First-principles data

r2SCAN+U run on VW₁₁O₃₃ in P1, #1 finished: ΔEf = -2.2 eV per atom
r2SCAN+rVV10 run on Sb4TeSe5 in P21/c finished: volume per atom = 29 Å³ per atom